DFT results

Calculations on Li2Mg3Si2 (space group R3m) with r2SCAN yield a net moment of 0.00 μB/atom.